DFT results

At the ωB97M-V/SMD//B3LYP-D4 level, the intermediate in the aqueous oxidation of the Ge-Ge bond of Ge(OH)3-GeH3 (a cluster model of germanium) by H2O2 with HF (3 further explicit waters, etchant at 1 mol/L, its parts already together, multistep oxidation; at this point: with the bond broken and nothing in its place) shows an IAO net charge q(Ge) of the central atom of 0.89 e and a charge of the departing Ge atom in the intrinsic atomic orbital basis of 0.83 e.